Calculated properties

Task: estimate the AM05 result for rhombohedral In₂LaCsBr₆ in No. 146.
Answer: formation enthalpy -1.45 eV atom⁻¹

Task: estimate the r2SCAN+SOC result for tetragonal V₃Ti₅ in No. 123.
Answer: formation enthalpy 0.13 eV atom⁻¹

Task: estimate the LDA result for tetragonal Sr₂Se₃ in No. 109.
Answer: formation enthalpy -1.59 eV atom⁻¹

Q: What does r²SCAN give for monoclinic GaScInB₂N₅ in No. 8?
A: The formation enthalpy is -0.64 eV atom⁻¹.